Computed values

formula, symmetry, case, theory, remark, result
elemental silicon, -, "substitutional chlorine atom, charge 0, spin 1/2, about C1 symmetry, nucleus: Si with 3 Si at 2.30 to 2.31 Å, 4.35 Å from the atom with the most spin", PBEsol on HSE06 geometries, may be spin-contaminated, ∫(ρ↑ − ρ↓) dV over the atom's Voronoi cell 0.099 electrons
monoclinic hafnium(IV) oxide, "P21/c, monoclinic", "complex formed by sulfur incorporated on the oxygen sublattice and sulfur incorporated on the oxygen sublattice, charge +1, spin 1/2, on the O site with 3 Hf at a mean 2.08 Å and the O site with 3 Hf at a mean 2.08 Å, about C1 symmetry, nucleus: Hf with 6 O at 2.04 to 2.26 Å and 1 S at 2.60 Å, 2.6 Å from the atom with the most spin", PBEsol on HSE06 geometries, this charge is never the stable one, ∫(ρ↑ − ρ↓) dV over the atom's Voronoi cell 0.002 electrons
4H-carborundum, -, "complex formed by a silicon-on-carbon antisite defect and arsenic incorporated on the silicon sublattice, 4H polytype, charge 0, spin 1/2, on the hexagonal site of C and the quasi-cubic site of Si, about Cs symmetry, nucleus: Si with 3 Si at 2.16 to 2.18 Å and 1 As at 2.21 Å, part of the defect, 2.21 Å from the atom with the most spin", hybrid DFT (HSE06), this charge is never the stable one, ∫(ρ↑ − ρ↓) dV over the atom's Voronoi cell 0.000 electrons; integrated s spin density inside the atomic PAW sphere 0.003 electrons; p-projected spin magnetization within the atom's PAW sphere -0.001 electrons